1. Cu2HfS2Se in C2/m: hybrid DFT (HSE06) a 18.78 Å, b-axis length 3.799 Å, unit-cell parameter c 6.873 Å, mass density 6.120 g/cm3, average nearest-neighbor distance 2.340 Å, angle between the a and c axes of the conventional cell 96.93 degrees
2. Rh3 Si1 Zr2 in R3̄m, neutral interstitial nitrogen, 24-atom cell, from the pure elements: OFR2 (remark: doubtful: it includes the strain energy of another functional's geometry) formation energy -0.36 eV